| Compound | Symmetry | Case | Functional | Remark | Result | experimental value |
|---|---|---|---|---|---|---|
| C40 molybdenum disilicide(0001) slab | - | 6.6 Å thin film | PW91 | - | work function φ 4.19 eV | MoSi2 (I4/mmm): work function 4.73 eV |
| hcp lanthanum(0001) slab | P63/mmc | 8.9 Å thin film | DFT (LDA) | - | surface energy 0.92 J m-2 | - |
| Ti2GeSi3 | C2 | (100) surface, 6.3 Å film | DFT-PBEsol | - | average distance from each atom to its closest neighbor 2.542 angstrom; extent of the slab's atomic coordinates along the surface normal 4.438 angstrom; shortest interatomic distance 2.506 angstrom | - |
| SnSi2CGe2 | Imm2 | (010) surface, 3.8 Å film | vdW-DF-cx | - | work function φ 4.51 eV | - |
| wurtzite AlP | P63mc | (10-10) surface, 13.4 Å film | r2SCAN+D3(BJ) | - | ionization potential 5.91 eV | - |
| KTiPBr | R3m | - | PET-OMat-S (machine-learned potential) | without LO-TO splitting | top zone-centre optical mode 282 1/cm | - |
| Al4BAs5 | Cm | neutral aluminum vacancy (site 4 of 4), 30-atom supercell, elemental reference states | DFT (r2SCAN) | - | E_f 4.16 eV | - |
| Hf3ZrC3N | Pmmm | neutral carbon vacancy (next to 4 Hf and 2 Zr), cell size N_atoms = 32 | DFT-PBE | - | mean outward NN displacement Δr around the defect 0.084 angstrom; displacement d_max of the most displaced host atom 0.092 angstrom | - |